MgIrPtB (Amm2)
functional: r2SCAN
remark: metallic, and in good metals electrons carry most of the heat
bulk over shear modulus: 1.98
longitudinal sound speed: 4.96 km/s
transverse sound speed: 2.72 km/s
mean sound speed: 3.04 km/s
Debye temperature: 383 K
minimum lattice thermal conductivity: 1.0 W/(m K)

Sc4Te4Se (C2/m)
functional: r²SCAN+rVV10
remark: metallic, and in good metals electrons carry most of the heat
bulk over shear modulus: 1.45
longitudinal sound speed: 4.38 km/s
transverse sound speed: 2.62 km/s
mean sound speed: 2.90 km/s
Debye temperature: 292 K
minimum lattice thermal conductivity: 0.61 W/(m K)

TiNb3Fe8 (R3m)
functional: r2SCAN
remark: metallic, and in good metals electrons carry most of the heat
bulk over shear modulus: 1.75
longitudinal sound speed: 6.05 km/s
transverse sound speed: 3.45 km/s
mean sound speed: 3.83 km/s
Debye temperature: 478 K
minimum lattice thermal conductivity: 1.3 W/(m K)

LaYNi2Ge2 (P-3m1)
functional: r2SCAN
remark: metallic, and in good metals electrons carry most of the heat
bulk over shear modulus: 2.71
longitudinal sound speed: 4.62 km/s
transverse sound speed: 2.30 km/s
mean sound speed: 2.58 km/s
Debye temperature: 283 K
minimum lattice thermal conductivity: 0.70 W/(m K)

Ba2RuIrGa6 (Fm-3m)
functional: r2SCAN
remark: metallic, and in good metals electrons carry most of the heat
bulk over shear modulus: 1.76
longitudinal sound speed: 4.51 km/s
transverse sound speed: 2.57 km/s
mean sound speed: 2.85 km/s
Debye temperature: 300 K
minimum lattice thermal conductivity: 0.67 W/(m K)

LaAgAu (Pmma)
functional: r2SCAN
remark: metallic, and in good metals electrons carry most of the heat
bulk over shear modulus: 4.15
longitudinal sound speed: 3.02 km/s
transverse sound speed: 1.29 km/s
mean sound speed: 1.46 km/s
Debye temperature: 149 K
minimum lattice thermal conductivity: 0.37 W/(m K)

La4SiSbSe2 (P2/m)
functional: r²SCAN+rVV10
remark: metallic, and in good metals electrons carry most of the heat
bulk over shear modulus: 1.74
longitudinal sound speed: 4.41 km/s
transverse sound speed: 2.51 km/s
mean sound speed: 2.79 km/s
Debye temperature: 266 K
minimum lattice thermal conductivity: 0.54 W/(m K)

Ca2BN2 (I4/mmm)
functional: r2SCAN
remark: metallic, and in good metals electrons carry most of the heat
bulk over shear modulus: 4.58
longitudinal sound speed: 6.10 km/s
transverse sound speed: 2.51 km/s
mean sound speed: 2.84 km/s
Debye temperature: 322 K
minimum lattice thermal conductivity: 0.90 W/(m K)

Co6AlSi (P4/mmm)
functional: r2SCAN
remark: metallic, and in good metals electrons carry most of the heat
bulk over shear modulus: 1.98
longitudinal sound speed: 6.71 km/s
transverse sound speed: 3.69 km/s
mean sound speed: 4.11 km/s
Debye temperature: 551 K
minimum lattice thermal conductivity: 1.6 W/(m K)

CoTeSe (P3m1)
functional: r²SCAN+rVV10
remark: metallic, and in good metals electrons carry most of the heat
bulk over shear modulus: 2.37
longitudinal sound speed: 3.52 km/s
transverse sound speed: 1.83 km/s
mean sound speed: 2.05 km/s
Debye temperature: 224 K
minimum lattice thermal conductivity: 0.54 W/(m K)

BaTi2O5 (Pnma)
functional: r2SCAN
bulk over shear modulus: 1.95
longitudinal sound speed: 6.21 km/s
transverse sound speed: 3.43 km/s
mean sound speed: 3.82 km/s
Debye temperature: 475 K
minimum lattice thermal conductivity: 1.3 W/(m K)

Cs2SiTe4 (C2/m)
functional: r²SCAN+rVV10
bulk over shear modulus: 2.51
longitudinal sound speed: 2.15 km/s
transverse sound speed: 1.10 km/s
mean sound speed: 1.23 km/s
Debye temperature: 105 K
minimum lattice thermal conductivity: 0.20 W/(m K)